Formula, Case, Method, Remark, Result
ring-C6 adsorbed on Rh(111), ring-C6: a ring of bare carbon atoms, r²SCAN+rVV10//rev-vdW-DF2, the same calculation in rev-vdW-DF2 missed its lab check; the slab's lower magnetic state isn't used, "formation energy (reference species: CH₄(g), H₂(g)) 11.23 eV"
N(CH₃)₂/CoSi₂(111) (Si-terminated), -, RPBE//rev-vdW-DF2, the same calculation in rev-vdW-DF2 missed its lab check, E_f [CH₄(g)/NH₃(g)/H₂(g) reference] 2.14 eV
AlHCl adsorbed on Al-terminated RuAl(100), -, rev-vdW-DF2, this method missed its lab check, E_f relative to Al(s) and HCl(g) -1.88 eV
SiBr₃/TaSi₂(10-12) (Si-terminated), -, optB88-vdW//rev-vdW-DF2, the same calculation in rev-vdW-DF2 missed its lab check, E_f [HBr(g)/SiH₄(g)/H₂(g) reference] -3.50 eV
CHC(C)NCHC adsorbed on the Ni(111) surface, -, optB88-vdW//rev-vdW-DF2, the same calculation in rev-vdW-DF2 missed its lab check, E_f [CH₄(g)/NH₃(g)/H₂(g) reference] 7.59 eV
one added water molecule (whole or as two hydroxyls) in amorphous In-Zn oxide (In:Zn = 1:5), "at a site beside a void where it rests at charge 0 as two hydroxyls, with O bonded to Zn at 2.05 Å, Zn at 2.06 Å, Zn at 2.21 Å, and O bonded to Zn at 1.95 Å, Zn at 2.01 Å, Zn at 2.05 Å, Fermi level at the conduction band minimum, against water vapour", hybrid DFT (HSE06), "a learned potential made the glass; not checked against measurements, and a related check on crystals missed; without dispersion; one site in one model; includes a lasting rearrangement of the glass", charged-state formation energy (q = 0) -0.02 eV
Ir(Me-amd)(CO) adsorbed on Al/Ir-terminated IrAl(110), "Me-amd: N,N'-dimethylacetamidinate", optB88-vdW//rev-vdW-DF2, the same calculation in rev-vdW-DF2 missed its lab check, "E_form (ref. Ir(s), CH₄(g), NH₃(g), H₂O(g), H₂(g)) 4.46 eV"
Cl on O's site in amorphous InGaZnO4 of low density (5.53 g/cm³), "at an O site originally bonded to Ga at 1.85 Å, Zn at 1.93 Å, In at 2.14 Å, Fermi level at the conduction band minimum, against ½Cl2 and ½O2", DD-PBE0, "a learned potential made the glass; not checked against measurements; one site in one model; the ion has left its site, so it's more like an interstitial near a neutral vacancy; includes a lasting rearrangement of the glass", charged-state formation energy (q = -1) 1.24 eV
HfBr bound to the Si-terminated (210) face of HfSi (unit cell with b < c < a), -, r²SCAN+rVV10//rev-vdW-DF2, the same calculation in rev-vdW-DF2 missed its lab check, formation energy E_f with respect to solid hafnium and gaseous HBr and H₂ -1.34 eV
O-precovered Mo(110) (10.7 O per nm²) with adsorbed MoO(C₆H₆), A = 1.12 nm², rev-vdW-DF2, "this method missed its lab check on clean surfaces; the layer rearranges into a higher form than its reference, and a lower one may exist; the layer has a lower arrangement that the search missed", "ΔE_form (ref. Mo(s), CH₄(g), H₂O(g), H₂(g)) 4.44 eV"
CCHCHCHCHC adsorbed on the Ir(111) surface, -, optB88-vdW//rev-vdW-DF2, the same calculation in rev-vdW-DF2 missed its lab check, "formation energy (reference species: CH₄(g), H₂(g)) 5.53 eV"
interstitial oxygen in amorphous gallium zinc oxide (Ga:Zn = 2:1), "at a site where it rests at charge 0 as a peroxide ion, with O bonded to Ga at 1.94 Å, Ga at 1.96 Å, and O bonded to Ga at 1.89 Å, Zn at 2.33 Å, Fermi level at the conduction band minimum, against ½O2", DFT (r2SCAN), "a learned potential made the glass; not checked against measurements, and a related check on crystals missed; a single hole may be bound too weakly; one site in one model", charged-state formation energy (q = -1) -0.91 eV
W replacing Hf near the interface of an amorphous HfO₂ layer on amorphous InGa₃Zn₂O₈, "0.6 Å into the amorphous HfO2 from interface 2, at a site bonded to 6 O, Fermi level at the VBM of amorphous InGa3Zn2O8, against bcc W and hcp Hf", HISS, one site in one model; a hybrid's energy for a metal is a doubtful reference; not checked against measurements, ΔHf (q = +2) -1.24 eV; ΔHf (q = +1) 1.85 eV; ΔHf (q = 0) 5.76 eV
"CH₃CCH₂(ads) on Si-terminated TiSi₂(111), C54 phase", -, RPBE//rev-vdW-DF2, the same calculation in rev-vdW-DF2 missed its lab check, "formation energy (reference species: CH₄(g), H₂(g)) 3.34 eV"
Mo(NH₂)(HI)I₃ adsorbed on the Mo/N-terminated (001) surface of β-Mo₂N, -, rev-vdW-DF2, "this method missed its lab check; the program warned about an electronic state; some starts fell apart, so it may be short-lived", "ΔE_form (ref. Mo(s), HI(g), NH₃(g), H₂(g)) -7.06 eV"
Ti(cyclo[CCHCHCHCH])(N(CH3)2)3 adsorbed on Si-terminated TiSi(210) (axes b < c < a), -, rev-vdW-DF2, this method missed its lab check, "ΔE_form (ref. Ti(s), CH₄(g), NH₃(g), H₂(g)) 7.27 eV"